## NaBaTiBiO6 (F-43m), under biaxial strain of +1% in the (001) plane
r2SCAN results
remark: doubtful
directional harmonic mean hole mass ⟨1/mh*⟩⁻¹: 1.349 m_0

## IrCo3Ni (Imm2), under biaxial strain of +1% in the (010) plane
PBEsol results
near-Fermi-level density of states (DOS, window half-width ≈ 0.4 eV): 1.330 states/eV per atom
maximum local spin moment: 1.626 μB
strain energy: 2.382 meV atom⁻¹
average in-plane normal stress (+ tensile, − compressive): 3.442 GPa

## Ta2WO8 (Cm)
r2SCAN results
reflectance (589 nm): 15.37 %
n at 589 nm: 2.289
absorption index k at 589 nm: 0.026
n at 193 nm: 1.882
absorption index k at 193 nm: 1.393

## NpOSe (P4/nmm), uniaxial strain ∥ [100]: +2.4%
optB88-vdW+U results
remark: doubtful: the cells may be in different spin or electronic states, so their differences needn't come from the stated change
near-Fermi-level density of states (DOS, window half-width ≈ 0.2 eV): 0.051 states/eV per atom
degree of spin polarisation around EF: 63.35 %
maximum local spin moment: 3.155 μB

## NbVN2 (Pmm2)
MS2 results
remark: doubtful: it includes the strain energy of another functional's geometry
total energy with respect to the Imm2-ordered phase: 16.31 meV atom⁻¹

## Nb2V2Cr6CoNi (P2/m)
HSEsol results
volume per atom: 12.2 Å³/atom

## hcp lutetium, uniaxial strain ∥ [11-20]: -0.75%
r2SCAN results
softest optical mode frequency at q = 0 (negative if unstable): 68.44 1/cm

## Sc2Pt2Al (Immm)
HSE06 results
ΔHf: -1.29 eV atom⁻¹